Computed values

At the HSE06 level, Sc on Hf's site next to W on Hf's site in monoclinic HfO2 (space group P21/c) (charge -1, spin 1, about C1 symmetry, nucleus: O with 3 Hf at 2.13 to 2.26 Å and 1 W at 2.16 Å, 2.16 Å from the atom with the most spin) shows an isotropic hyperfine parameter a for ¹⁷O of -0.17 MHz, an A_dip(¹⁷O) (A∥ = A_iso + 2A_dip) of -2.48 MHz, a quadrupolar coupling constant χ of oxygen-17 of -1.78 MHz, an asymmetry parameter of the electric-field-gradient (EFG) tensor of 0.43, a Voronoi spin population of the atom of 0.054 electrons and a l = 1 component of the spin population in the atom's PAW sphere of 0.011 electrons.
According to r2SCAN, a Ga atom (bonded to 4 O; 2.63 Å from the defect) at interstitial H (charge -1; as a hydroxyl; nearest metals Ga at 2.3 Å, Zn at 2.6 Å, Ga at 2.6 Å, In at 2.8 Å and In at 2.8 Å) in amorphous In-Ga-Zn oxide (In:Ga:Zn = 2:1:3) (remark: not checked against measurements; a learned potential made the glass; metals trap two of the electrons, and in HSE06 such forms are almost never as stable as charge +1; includes a lasting rearrangement of the glass; without the cell's charged background, about 0.2 eV higher per unit of positive charge; with the core hole its sign may differ) has an initial-state Ga 1s core-level binding energy shift relative to the Ga average in the defect-free film of 0.06 eV and a Ga 1s binding energy shift in the initial-state approximation, relative to the same atom without the defect of 0.22 eV.
According to r2SCAN, an O atom (bonded to 2 In and 1 Ga at 1.85 to 2.17 Å) in a-InGaO (In:Ga = 1:1) (non-defective cell, melt-quench realization 5) (remark: such values missed their lab check; a learned potential made the glass) has a C_Q(¹⁷O) of 5.95 MHz and an EFG tensor asymmetry of 0.34.
According to LAK on r2SCAN geometries, a Zn atom (bonded to 3 O and 1 H; to 4 O without the defect; 1.88 Å from the defect) at an O vacancy with one H 3.4 Å away (charge -1; as H on metal; the missing O was bonded to 1 Ga and 3 Zn; the metals nearest to the vacant site are Zn at 1.5 Å, Ga at 1.6 Å, Zn at 2.8 Å, Zn at 3.3 Å and Zn at 3.4 Å) in In-Ga-Zn oxide (amorphous, 1:1:2 metal atomic ratio) (remark: such values missed their lab check; a learned potential made the glass; metals trap two of the electrons, and in HSE06 such forms are almost never as stable as charge +1) has a nuclear quadrupole coupling constant C_Q of ⁶⁷Zn of 35.1 MHz.
At the ωB97M-V/SMD//B3LYP-D4 level, the aqueous oxidation of the Ge-Si bond of GeH(OH)2-SiH3 (a cluster model of SiGe) by H2O2 with HF (3 further explicit waters, etchant at 1 mol/L, its parts already together, multistep oxidation) (remark: this method missed its lab check; no saddle was found, so a constrained structure stands in for it) shows an electronic energy of TS2 (Si–O bond formation) relative to separated reactants of -53.8 kJ/mol and a ΔE_elec of TS4 (Si–F cleavage) vs. separated reactants of -32.7 kJ/mol.
According to r2SCAN + T-matrix and Boltzmann transport, a Na_i center in diamond (C) (-1 charge state, 1 × 10²⁰ defects per cm³, excluding phonon scattering by free carriers) (remark: this method missed its lab check on dopants that give free carriers) has a κ_ph at room temperature for a 20 nm phonon-boundary scattering length of 53.5 W/(m K), a κ_ph at room temperature for a 100 nm phonon-boundary scattering length of 117 W/(m K) and a κ_ph at room temperature for a 1000 nm phonon-boundary scattering length of 198 W/(m K).
At the ωB97M-V//ωB97X-D3(BJ) level, the gas-phase dissociative ionization e⁻ + Ti(MeCp)H3 → Ti(MeCp)H2⁺ (rearranged) + H + 2 e⁻ (remark: not checked against measurements; unsure, as CCSD(T) disagrees) shows a minimum energy thermochemically required for the reaction at 0 K of 8.62 eV.
According to PBEsol on r2SCAN geometries, an extra Ge atom in amorphous Ni60Nb40 (relaxed from the largest voids, mean over sites) (remark: the same calculation in r2SCAN missed its lab check; a learned potential made the glass; single hops understate the barrier to diffusion) has a single-hop diffusion barrier, easiest hop of 1.29 eV.
At the PBEsol level, the band of the bend of OH bonded to Si (mixed with the Si-O stretch of OH bonded to Si; motion of the slab's own bonds; 5 modes per cell) at the reacting site after the step O-SiMe3* + Si2Cl6 → O-Si(SiCl3)Cl2* + SiMe3Cl (earlier: SiMe3(NMe2) binds at O-H and loses NMe2 as HNMe2; SiCl3 = trichlorosilyl) on α-cristobalite SiO2(101) with 4.9 single silanols per nm² (1.6 nm² cell) (remark: not checked against measurements; the product may have lower forms) shows an IR intensity per cell with the field normal to the surface of 290 km/mol.
According to optB88-vdW on rev-vdW-DF2 geometries, an ordered monolayer of the phosphonic acid C4H11O3P (R-PO(OH)2 → RPO3* + H2, R = butyl) on bare Au(111) substrate (3.92 molecules/nm², 2 per cell) (remark: not checked against measurements; noisy by about 0.05 eV; without the herringbone reconstruction) has a work function of the surface without the monolayer of 5.51 eV.
At the RPBE level, a P_Se center in 2H-WSe2 (2H polytype, at the measured lattice, charge -1, C3v symmetry, local vibrational mode: the 2nd highest of 2, 2-fold degenerate) shows a harmonic wavenumber ν̃ of 330 cm-1.
At the r2SCAN+rVV10 level, the reaction CH3(g) + H* → CH4(g) (abstraction by a radical) at a surface N atom on hydrogen-covered InN(000-1) (θ_H = 0.75 ML, cell area 1.30 nm²) (remark: this method missed its lab check on barriers) shows an E_a (relative to the adsorbed state) of 0.45 eV, an energy of the transition state above the separated reactants of 0.23 eV and an energy barrier of the reverse surface reaction, from adsorbed products of 0.41 eV.
At the rev-vdW-DF2//r2SCAN+rVV10 level, the etch step (*Ge)2(*GeH)Ge(OH) + H2O(g) + H2O(g) → (*Ge)2Ge(OH)2 + *GeH2 + H2O(g) (H2O breaking the Ge-Ge dimer bond, with a second H2O as the proton's relay) on (100) germanium with a 2×1 dimer reconstruction and every dimer atom singly H-terminated (supercell cross-section 1.28 nm²) (remark: not checked against measurements) shows a simultaneous adsorption energy of both reactant molecules (below zero when bound) of -0.90 eV, a reaction energy from separated reactants to separated products of -0.20 eV, an energy of reaction from infinitely separated reactants to surface-bound products prior to desorption of -0.52 eV and a desorption energy of the gas-phase product of 0.32 eV.
According to harmonic transition-state theory on r2SCAN+rVV10//rev-vdW-DF2, the reaction AlCpCl* → Al(Cp)* + Cl* on Al-terminated D023-ZrAl3(110) (remark: the same calculation in rev-vdW-DF2 missed its lab check on barriers) has a log10 of the rate constant of the forward reaction in s⁻¹ at 200 °C of 11.1, a log10 of the rate constant of the forward reaction in s⁻¹ at 300 °C of 11.4, a log10 of the rate constant of the forward reaction in s⁻¹ at 400 °C of 11.6 and a lg(k_rev/s⁻¹) at 300 °C, site-normalised, unit coverages of 10.6.
At the r2SCAN level, an O atom (bonded to 2 Ga and 1 Zn; 3.38 Å from the defect) at interstitial H (charge -1; as a hydroxyl; nearest metals Zn at 2.2 Å, Zn at 2.4 Å, Ga at 2.5 Å, Ga at 3.0 Å and Ga at 3.0 Å) in a-GaZnO (Ga:Zn = 1:1) (remark: not checked against measurements; a learned potential made the glass; metals trap two of the electrons; includes a lasting rearrangement of the glass; without the cell's charged background, about 0.2 eV higher per unit of positive charge; with the core hole its sign may differ) shows an initial-state O 1s core-level binding energy shift relative to the O average in the defect-free film of -0.27 eV and an O 1s binding energy shift in the initial-state approximation, relative to the same atom without the defect of 0.04 eV.
According to PBEsol with a finer k-mesh on r2SCAN+rVV10 geometries, (0001)-oriented wurtzite Al0.67Sc0.33N between short-circuited titanium-terminated TiN(111) electrodes (8 cation planes thick, ordered alloy with zigzag chains of the rarer cation, rock-salt TiN strained to fit the film, abrupt single-domain model, polarized from bottom to top, with one added H atom in the layer of cation plane 2 from the bottom, one per 55 Å², neutral cell) (remark: not checked against measurements; the electrode is strained by up to 5.6%) has a ΔE_f(added H), H2 reference at 0 K, uncorrected of 1.49 eV.
According to PBEsol, the band of the antisymmetric C-H stretch of CH3 bonded to N (the highest in wavenumber of 3 such; 2 modes per cell) at the reacting site after the step Hf(NMe2)4 → Hf(NMe2)3* + NMe2* on GaN(10-10) (bare) (supercell cross-section 1.0 nm²) (remark: not checked against measurements; the product may have lower forms) has an IR intensity per cell with the field normal to the surface of 0.3 km/mol.
According to PBEsol on r2SCAN geometries, Ti_Ir at the (110) APB in cubic IrAl (space group Pm-3m) (R = 1/2[1-11], after in-plane sliding away from the ideal structure) (remark: not checked against measurements; the reference site may not be converged; the guest's magnetic state differs between sites) has an E_seg at the site nearest the fault plane, negative for binding of -0.888 eV.
At the r2SCAN+rVV10 with HSE06 band edges level, a Pd_As center in monoclinic As2Te3 (at the 4i position with 6 Te nearest neighbours at 2.87 Å on average) (remark: a further charge may be stable; this method missed its lab check) shows a highest stable charge q of 1 e and a lowest stable defect charge state of 0.00 e.
According to harmonic transition-state theory on RPBE//rev-vdW-DF2, the CH3OH* → CH2OH* + H* step on a θ-CuAl2(101) slab with mixed Al/Cu termination has a log10 of the rate constant of the forward reaction in s⁻¹ at 200 °C of -6.4, a log10 of the rate constant of the forward reaction in s⁻¹ at 300 °C of -3.1, a log10 of the rate constant of the forward reaction in s⁻¹ at 400 °C of -0.8, a lg(k_rev/s⁻¹) at 300 °C, site-normalised, unit coverages of 1.1 and a log10 of the reactive sticking coefficient at 300 °C of -17.5.
At the transition-state theory on RPBE with r2SCAN+rVV10's prefactor level, a single S adatom on bare NiSi(010), in the setting Pnma, whose b is the shortest axis (remark: the same calculation in r2SCAN+rVV10 missed its lab check on barriers; probably depends on the cell's size; the thin slab distorts; the surface is metastable, as it has a lower form) shows a hopping rate per path in the easiest direction at 25 °C of 14000 s⁻¹, a hopping rate per path in the easiest direction at 100 °C of 760000 s⁻¹, a hopping rate per path in the easiest direction at 250 °C of 7.3e+07 s⁻¹ and a hopping rate per path in the easiest direction at 400 °C of 9.2e+08 s⁻¹.
According to r2SCAN, tetragonal (P42/nmc) HfO2 with Y on 6.25% of the cation sites and Mo on 3.12% of the cation sites (stress-free, one quasi-random Hf29Y2MoO64 cell) (remark: the same calculation in r2SCAN+rVV10 missed its lab check) has a relative energy with respect to the ferroelectric Pca2_1 phase of 41.6 meV per formula unit.
According to B3LYP-D4/C-PCM, water-solvated SiH(NH2)2-H (initial state, bond at the dash not yet attacked) has a Si(central)–H(leaving) bond length of 1.483 Å.
According to DD-PBE0 on HSE06 geometries, the (Al_Ge–N_O) defect complex in α-quartz GeO2 (charge 0, spin 1, about C1 symmetry, nucleus: O with 1 Al at 1.71 Å and 1 Ge at 1.72 Å, 2.76 Å from the atom with the most spin) has an isotropic hyperfine parameter a for ¹⁷O of -6.16 MHz, an A_dip(¹⁷O) (A∥ = A_iso + 2A_dip) of -3.54 MHz, a quadrupolar coupling constant χ of oxygen-17 of -5.96 MHz and a Voronoi spin population of the atom of 0.038 electrons.
According to HISS + one-dimensional multiphonon theory with HSE06 coupling, the (Ge_Al–Vac_N) defect complex in w-AlN (spin state with total moment 0 μB for defect charge 0 and 1 μB for defect charge -1, metastable form of the defect at charge 0) (remark: one charge is never the lowest (negative U); from an extrapolated curve; other routes probably dominate; such values missed their lab check badly, and real capture can be far faster) has an electron trapping cross-section at room temperature, direct multiphonon mechanism, trap charge 0 before capture of 4.3e-18 cm².
According to r2SCAN, a Ga atom (bonded to 5 O at 1.88 to 2.06 Å) in amorphous In-Ga oxide (In:Ga = 1:2) (defect-free, quenched sample 7) (remark: such values missed their lab check; a learned potential made the glass) has a ⁷¹Ga quadrupolar coupling constant C_Q of 15.6 MHz and an EFG tensor asymmetry of 0.56.
According to r2SCAN, (001) cleavage through a layer of substitutional Re on Mo sites in tetragonal MoSi2 (space group I4/mmm) (C11b-type structure, Re coverage 2.44 nm⁻² (1 per 4 in-plane primitive cells), neutral supercell, cut across a 1.33 Å interplanar gap, both faces Si-terminated) has a decohesion stress at 2.2 Å opening without atomic relaxation of 4.64 GPa.
At the rev-vdW-DF2 level, an ordered monolayer of the thiol C12H23F3S (R-SH → RS* + H*, R = 12,12,12-trifluorododecyl, H* on a surface anion) on clean rutile TiO2(110) slab (3.49 molecules/nm², 2 per cell) (remark: sensitive to the slab's thickness) shows a gauche defect count of the molecular tails of 0 per cell, a mean molecule–substrate bond count of 1 per molecule and an average S–Ti bond length (molecule–surface) of 2.40 Å.
At the PBEsol level, a Bi cluster with 2 atoms on θ-TaN(0001), the next N sites being fully occupied by NH (lowest-energy structure found, unreacted with the surface) (remark: the same calculation in r2SCAN+rVV10 missed its lab check; the intact adatom is only metastable; an idealized termination) shows a −E_form per atom of the adsorbed cluster, relative to isolated adatoms (positive = stable) of 0.90 eV and a binding energy of one atom to the rest of the adsorbed cluster, relative to an isolated adatom (positive if bound) of 1.81 eV.
At the HSE06-D3(BJ)//r2SCAN+rVV10 with a ωB97M-V cluster correction level, the etch step (*Ge)(*Si)(*SiH)GeF + HF(g) + H2O(g) → (*Ge)(*Si)GeF2 + *SiH2 + H2O(g) (HF breaking the Ge-Si dimer bond, with H2O as the proton's relay) on (2×1) Si0.5Ge0.5(100) with one hydrogen atom chemisorbed on each atom of the surface dimers (reacting Ge (pre-reaction bonds Ge–F 1.77, Ge–Si 2.40/2.46, Ge–Ge 2.44 Å), 2.46 Å bond broken, 1.22 nm² slab cell) (remark: not checked against measurements; one random arrangement of the alloy) shows a simultaneous adsorption energy of both reactant molecules (below zero when bound) of -0.89 eV, a reaction energy from separated reactants to separated products of -0.77 eV, an energy of reaction from infinitely separated reactants to surface-bound products prior to desorption of -1.05 eV and a desorption energy of the gas-phase product of 0.28 eV.
According to r2SCAN with a full core hole, the O atom (of those within 4 Å) whose 1s level changes most at an O vacancy (charge +2) in a-GaZnO (Ga:Zn = 1:5) (remark: such values missed their lab check; a learned potential made the glass; some sites include a lasting rearrangement of the glass) has a mean O K-edge XAS centroid shift over 29 sites, relative to the same atom in the defect-free structure of 0.03 eV, a shift in the centre of gravity of the O K-edge absorption with respect to the same atom in the absence of the defect, minimum across 29 sites of -0.26 eV, a change in centroid energy of an atom's O K-edge absorption on introducing the defect, highest of 29 sites of 0.47 eV, a site-to-site variation in the centroid shift of the oxygen K-edge absorption spectrum (1σ, 29 sites) of 0.20 eV, a shift in the centre of gravity of the O K-edge absorption with respect to the same atom in the absence of the defect, mean across the 5 sites with 1 Ga and 2 Zn bonded neighbours of 0.13 eV and a shift in the centre of gravity of the O K-edge absorption with respect to the same atom in the absence of the defect, mean across the 12 sites with 1 Ga and 3 Zn bonded neighbours of 0.02 eV.
At the PBEsol on HSE06 geometries level, a Si dangling bond (backed by three O) with added CH3 (charge 0; 2.8 Å into the amorphous SiO2 from the interface; nearest its centre are C at 0.1 Å, H at 1.1 Å and H at 1.1 Å) in a stack of SiO2 on Si(001) (remark: atoms' shifts narrowly missed their lab check; one small model of the interface) shows an initial-state O 1s binding energy shift due to the defect, for a single atom 3.8 Å from the defect centre of 0.02 eV, an initial-state Si 2p binding energy shift due to the defect, for a single atom 3.8 Å from the defect centre of 0.01 eV, an initial-state ΔBE(O 1s) due to the defect (avg. of 2 atoms, 4.1 Å from defect center) of 0.00 eV, an initial-state Si 2p binding energy shift due to the defect, for a single atom 4.1 Å from the defect centre of -0.04 eV, an initial-state Si 2p binding energy shift due to the defect, for a single atom 4.2 Å from the defect centre of -0.08 eV and an initial-state contribution to the defect-induced Si 2p binding-energy shift ΔE_B of an individual atom 4.3 Å from the defect center (algebraically lower of 2 distinct shifts at that distance) of -0.09 eV.